We ran r2SCAN meta-GGA on Sr8Cd2In2Sn3Si in Fmm2 and found that its mean distance from Sn to its 2 nearest neighbours is 2.952 Å.